First-principles data

When LiBiO₃ (R3̄c) is calculated with SevenNet-0 (machine-learned potential), the volume per atom is 12.7 Å³ per atom.